First-principles data

[HSE06] C [Fd-3m], W on C's site, in its lowest form at each charge: hydrostatic strain-induced shift in formation energy for charge state q = -1 at ΔV/V = -1.5%, with EF at the valence band maximum = 682 meV, hydrostatic strain-induced shift in formation energy for charge state q = -1 at ΔV/V = +1.5%, with EF at the valence band maximum = -666 meV, formation energy relative to the unstrained crystal at -2% biaxial strain in the (001) plane, most stable orientation, defect charge -1, Fermi energy at the valence band edge = 1320 meV, formation energy relative to the unstrained crystal at +2% biaxial strain in the (001) plane, most stable orientation, defect charge -1, Fermi energy at the valence band edge = -1916 meV, strain-induced shift in formation energy for the lowest-energy defect orientation, uniaxial stress along [110], -1% strain, q = -1, EF = E_VBM = 304 meV, strain-induced shift in formation energy for the lowest-energy defect orientation, uniaxial stress along [110], +1% strain, q = -1, EF = E_VBM = -476 meV
[r²SCAN+rVV10] FSG (SiOF) with 7 at.% F (modeled as Si36F8O68), reaction Si-F + H2O → Si-OH + HF of one molecule with one Si-F bond, at one 1.58 Å bond picked for a low transition state, with the attacked Si bonded to 1 F and 3 O, and the leaving F to 1 Si (remark: not checked against measurements; the glass is a bond-switching model): pre-reactive complex energy relative to the separated reactants (free molecule and empty glass) = 0.23 eV
[ωB97M-V/SMD//B3LYP-D4] second intermediate in the aqueous cleavage of the Zr-N bond of Zr(OH)3-NH2 (a cluster model of the oxidised surface of a nitride of Zr) by H3PO4, 3 further explicit waters, etchant at 1 mol/L, a path on which the metal first binds the new group; at this point: with the bond whole and a new group other than water on the metal: Wiberg bond index of the Zr–N bond to the leaving group = 0.38, IAO partial charge of the central Zr = 1.70 e, IAO-derived partial atomic charge on the N being displaced = -0.78 e
[r2SCAN] low-density amorphous structure of InGaZnO4 at 4.75 grams per cubic centimetre, In atom (bonded to 5 O; 3.04 Å from the defect) at interstitial H (charge -1; as a hydroxyl; nearest metals Ga at 2.3 Å, Zn at 2.4 Å, In at 2.6 Å, Zn at 2.9 Å and In at 3.0 Å) (remark: not checked against measurements; a learned potential made the glass; metals trap two of the electrons, and in HSE06 such forms are almost never as stable as charge +1; without the cell's charged background, about 0.2 eV higher per unit of positive charge; with the core hole its sign may differ): In 1s XPS binding energy shift (initial-state approximation) referenced to the mean of all In sites in the defect-free film = 0.08 eV, initial-state chemical shift of the In 1s XPS binding energy from the same atom's defect-free value = -0.10 eV
[transition-state theory on r²SCAN+rVV10] clean Mo(110), reaction C5H13O2Si* + H2O → C5H14O2Si + OH* at a full inhibitor layer of trimethoxy(propyl)silane (bound by Si(nPr)(OMe)3 → SiC5H13O2* + CH2O* + ½ H2; 2.0 per nm²), 1.54 nm² cell, gas at 10 Pa (remark: this method missed its lab check on layers' densities and losses; other bonds change too; the loss may only thin the layer; the saddle may be that of another motion): log₁₀ of the net reaction rate per surface site (s⁻¹) at 150 °C, side reactions ignored = -9.4, log₁₀ of the net reaction rate per surface site (s⁻¹) at 250 °C, side reactions ignored = -4.2, log₁₀ of the net reaction rate per surface site (s⁻¹) at 350 °C, side reactions ignored = -1.3, log₁₀ of the net reaction rate per surface site (s⁻¹) at 450 °C, side reactions ignored = 0.7
[transition-state theory on HSE06-D3(BJ)//r²SCAN+rVV10 with a ωB97M-V cluster correction] Br-terminated Si(001)-(2×1) except at the reaction site, reaction PH3(g) → PH2* + H* (dissociative adsorption) at the two atoms of one dimer (bare Si and bare Si), 2.36 nm² cell (remark: r2SCAN+rVV10 missed its lab check on barriers): log10 of the rate coefficient in s⁻¹ for crossing the barrier out of the adsorbed state at 1000 °C = 9.1
[r²SCAN+rVV10] scandium-doped ZrO2 in the polar Pca2_1 phase, Sc on 6.25% of cation sites with compensating V_O on 1.56% of O sites, clamped to the polar phase's (111) plane at -3% biaxial strain, in its own lowest orientation, one quasi-random Zr30Sc2O63 cell: volume per cation = 32.77 Å^3, half the trace of the in-plane stress tensor (tensile positive) = -12.4 GPa
[HSE06] tetragonal barium titanium oxide [P4mm], P on the Ba site (P_Ba) (remark: the perfect host is probably unstable at 0 K; this charge state isn't settled): shortest P–O bond length, q = +3 = 1.45 Å, off-center displacement of P (charge state +3) = 1.25 Å, shortest P–O bond length, q = +1 = 1.66 Å, off-center displacement of P (charge state +1) = 1.14 Å
[r2SCAN] amorphous indium gallium zinc oxide with an atomic ratio of In:Ga:Zn = 2:3:1, Ga atom (with a share of the trapped electrons; neighbours O at 1.87, 1.88 and 1.99 Å; nearest metal Ga at 2.65 Å; 2.61 Å from the defect) at an O vacancy holding one H (charge -1; as H on metal; the missing O was bonded to 1 In and 2 Ga; nearest metals Ga at 2.0 Å, In at 2.1 Å, Ga at 2.2 Å, Ga at 2.6 Å and Ga at 3.4 Å) (remark: such values missed their lab check; a learned potential made the glass; it may ionize in a larger cell; metals trap two of the electrons, and in HSE06 such forms are almost never as stable as charge +1): ⁷¹Ga quadrupole coupling C_Q (eQV_zz/h) = 22.0 MHz, ηQ = 0.72
[scalar-relativistic r²SCAN] free pair of neutral beryllium and ruthenium atoms, lowest electronic state found, spin-unrestricted: excess of α over β electrons at an interatomic distance of 0.4 Å = 0.00, excess of α over β electrons at an interatomic distance of 0.45 Å = 0.00, excess of α over β electrons at an interatomic distance of 0.5 Å = 0.00, excess of α over β electrons at an interatomic distance of 0.6 Å = 0.00, excess of α over β electrons at an interatomic distance of 0.7 Å = 0.00, excess of α over β electrons at an interatomic distance of 0.8 Å = 0.00
[r²SCAN-D4//ωB97X-D3(BJ)] gas-phase dissociative electron attachment e⁻ + Ru(OMe)2 → Ru(OMe) + OCH3⁻ (remark: not checked against measurements): 0 K thermochemical threshold energy = 2.09 eV
[PBE0-D3(BJ)] gaseous WOF4(NCMe), NCMe: acetonitrile: d(W-O), centre to ligand = 1.672 Å, d(W-F), centre to ligand = 1.856 Å, d(W-N), centre to ligand = 2.426 Å, IAO charge on the central W = 2.25 e, net atomic charge of the central tungsten atom by Bader partitioning = 3.31 e
[r²SCAN on r²SCAN+rVV10 geometries] amorphous SiC:H with a hydrogen content of 42 at.% (simulation cell Si40C44H60), one CO molecule, at one cell's bottleneck, in a ring of 9 Si and 9 C atoms, centred 1.53 Å from the nearest atom of the undisturbed glass, closest contact C to H 1.86 Å (remark: not checked against measurements; the glass is a bond-switching model; for the intact gas, which may also react with the glass; a lower path may be missing): overall permeation barrier along the optimal minimum-energy path (MEP) through the glass, referenced to the isolated gas species = 2.15 eV, diffusion barrier (highest point on the lowest-barrier path through the glass, relative to the lowest-energy site) = 1.87 eV
[r²SCAN+rVV10] initially pristine α-quartz SiO2(0001) siloxane surface in which 4.9 oxygen atoms per nm² have each been exchanged for 2 F, 1.44 nm² cell (remark: a rebuilt layer, which a real surface needn't reach; from a provisional projection): back-bond strength as mean ICOHP before modification, Si–O bonds that stay intact at surface Si bonding to 2 added F = -9.14 eV, ⟨ICOHP⟩ of intact Si–O backbonds, after modification, surface Si with 2 added F = -9.16 eV
[ωB97M-V//r²SCAN+rVV10] SiMe2Cl2 adsorbed on hydroxylated α-Al2O3(0001), with 15.3 bridging OH per nm², coverage 0.73 per nm², intact (remark: not checked against measurements): adsorption energy (negative if bound) = -0.57 eV
[scalar-relativistic r²SCAN] an isolated pair of neutral Mo and Sn atoms, lowest electronic state found: energy spacing of the two most stable electronic configurations identified at an interatomic distance of 2.2 Å = 0.46 eV, energy spacing of the two most stable electronic configurations identified at an interatomic distance of 2.4 Å = 0.06 eV
[PBEsol ΔSCF on r²SCAN+rVV10 geometries] bare Ir(111), N atom (bonded to N, and to Ir of the surface) of intact adsorbed N2, coverage 0.98 per nm² (remark: not checked against measurements): N 1s binding energy shift relative to N bonded to N in gas-phase N2, after adding the work function of the adsorbate-free surface = -3.63 eV
[HSE06] cubic scandium(III) oxide, interstitial B (B_i), in the lowest form on its migration path (remark: a rival form or path lies close; not checked against measurements): lowest principal elastic dipole moment at charge +3 and EF = Ev (positive sign: defect expands the lattice) = 9.9 eV, P2 (principal elastic dipole components ordered P1 ≤ P2 ≤ P3, positive = expansive), q = +3, EF = E_VBM = 14.1 eV, largest principal value of the elastic dipole tensor in charge state +3 with the Fermi level at the VBM (positive for lattice expansion) = 16.4 eV
[r²SCAN+rVV10] O-modified H:Si0.5Ge0.5(100)-(2×1) (1.6 O adsorbed per nm², initially one H per dimer atom), removal of one surface atom as SiH(g), 1.23 nm² cell (remark: not checked against measurements; a rebuilt layer, which a real surface needn't reach; an upper bound; one random arrangement of the alloy): removal energy at the easiest site found, with any ligands taken from the surface = 5.65 eV
[HSE06 on r²SCAN geometries] amorphous indium gallium zinc oxide with an atomic ratio of In:Ga:Zn = 1:3:2, O atom (bonded to 1 Ga and 3 Zn; to 1 Ga and 2 Zn without the defect; 3.11 Å from the defect) at interstitial H (charge -1; as a hydroxyl; nearest metals Ga at 2.3 Å, Zn at 2.6 Å, Ga at 2.7 Å, Zn at 2.9 Å and Zn at 3.3 Å) (remark: such values missed their lab check; a learned potential made the glass; metals trap two of the electrons, and in HSE06 such forms are almost never as stable as charge +1; the sign means little, as η is near 1): ¹⁷O QCC (C_Q) = 3.53 MHz
[PBEsol] Ge(001)-(2×1) surface terminated with hydrogen except at the reaction site, band of the bend of GeH bonded to two Ge (the higher in wavenumber of 2 such; one mode per cell) at the reacting site after the step GeH3* → GeH* + H2(g) (at the two atoms of one dimer (Ge-GeH3 and Ge-H)), 2.6 nm² cell (remark: the product may have lower forms): harmonic frequency ω = 564 cm-1
[ωB97X-D3(BJ)] gaseous GaMe2(SH), name: dimethyl(sulfanyl)gallium: stockholder (Hirshfeld) charge on Ga = 0.48 e, charge per CH3 ligand (Hirshfeld) = -0.15 e, q_Hirshfeld(SH) = -0.18 e
[vdW-DF2] hexafluorobutadiene adsorbed on Ru(0001), with a full layer of H in fcc hollows, coverage 0.99 per nm², intact (remark: not checked against measurements; at best metastable, as a reacted form is lower in r2SCAN+rVV10): adsorption energy (negative if bound) = -0.42 eV
[B3LYP-D4/C-PCM with no outer waters] [PtCl(OH)5]²⁻ anion in water, octahedral, singlet: r(Pt–Cl) = 2.386 Å, d_min(Pt–OH) = 2.008 Å, longest Pt–OH bond length = 2.030 Å